formula & symmetry & case & functional & remark & result \\
\hline
half-Heusler NbCoSb(111) surface & - & Nb-terminated, with Co beneath & DFT (r2SCAN) & - & workfunction 4.15 eV \\
wurtzite-stannite Cu2ZnGeS4 & Pmn21 & Zn on Ge's site, in the growth that favours it most & r2SCAN with HSE06 band edges & - & defect formation energy with E_F halfway between the VBM and CBM 1.32 eV \\
γ′-Fe3PtN(110) surface & - & terminated by a half-occupied layer of Fe, with FePtN beneath & DFT (r2SCAN) & - & site-projected magnetic moment of the outermost Fe atoms 2.96 μB; site-projected magnetic moment of the outermost Pt atoms 0.48 μB \\
rhombohedral CdIn4P4S(11-20) surface & #160 & CdIn4P4S-terminated, with CdIn4P4S beneath, from the bulk band edges & hybrid DFT (HSE06) & - & ionization energy 5.57 eV \\
HfFe6Ga6 & Immm & (101) surface, ending in Ga over Ga and 4 Fe and, on the other side, ending in HfFe2Ga2 over Ga & DFT (r2SCAN) & - & average surface formation energy 1.80 J/m^2; average tensile surface stress (τ_11 + τ_22)/2 1.0 N/m \\
BaMoO4 & P21/m & Co on Mo's site & r2SCAN with HSE06 band edges & - & number of singly occupied orbitals in the +1 charge state 2; number of singly occupied orbitals in the -2 charge state 5; number of singly occupied orbitals in the -3 charge state 4; number of singly occupied orbitals in the -4 charge state 3 \\
molybdenite (molybdenum disulphide) & #194 & (Cl_S + Ti_Mo) complex & DFT (r2SCAN) & - & pairing energy (Cl_S[+1] + Ti_Mo[-1] → (Cl_S-Ti_Mo)[0], positive means attraction) 0.96 eV; pairing energy (Cl_S[+1] + Ti_Mo[-2] → (Cl_S-Ti_Mo)[-1], positive means attraction) 1.35 eV \\
tetragonal Al2CS & #122 & Va_S & DD-RSH-CAM & further charges may be stable & ε(+2/+1) − E_v 1.62 eV; E_c − ε(+2/+1) 1.29 eV; ε(+1/0) − E_v 1.82 eV; E_c − ε(+1/0) 1.08 eV \\
monoclinic Ba2Ca(BO3)2(11-2) surface & #12 & O-terminated, with O and Ba beneath & DFT (r2SCAN) & - & outward shift δz of outer O atoms with respect to mid-slab -0.70 Å \\
LiPN2 & I-42d & (101) surface, ending in half a plane of N over Li & DFT (r2SCAN) & - & position of filled surface states above the valence band edge 1.57 eV; E_CBM − E_SS (lowest unoccupied surface state) 0.96 eV; direction-averaged surface stress (tensile positive) -1.0 N/m \\
tetragonal yttrium fluorosulfide & - & Cl_S & hybrid DFT (HSE06) & - & ε(+1/0) − E_v 2.26 eV; E_c − ε(+1/0) 0.02 eV \\
monoclinic Hf2Ta2C3(20-1) surface & #12 & Hf-terminated, with C beneath & DFT (r2SCAN) & - & outward shift δz of outer Hf atoms with respect to mid-slab -0.18 Å \\
CrH16C8O2Br2 & P-1 & (001) surface, ending in half a plane of H over half a plane of H and C, from the bulk band edges & hybrid DFT (HSE06) & - & ionization energy 4.05 eV \\
rhombohedral LAO & - & Cl_O & r2SCAN with HSE06 band edges & further charges may be stable & number of singly occupied orbitals in the +1 charge state 0.00; number of singly occupied orbitals in the 0 charge state 1 \\
WMoSe4 & P-6m2 & Mo vacancy, in the growth that favours it most & r2SCAN+rVV10 with HSE06 band edges & - & defect formation energy with E_F halfway between the VBM and CBM 3.35 eV \\
tetragonal beryllium selenide(100) surface & #136 & Be-terminated, with Se beneath, from the bulk band edges & DFT (r2SCAN) & - & ionization energy 6.24 eV \\